According to DFT-PBEsol, Ca2MgPdZn (space group Imm2, no. 44) has a theoretical band gap of 0.00 eV.
At the PW91 level, the (010) facet of CoAg2Cu (space group C2/m, no. 12) (5.4 Å film) (remark: doubtful: it includes the strain energy of another functional's geometry) shows a surface energy of 1.24 J/m^2.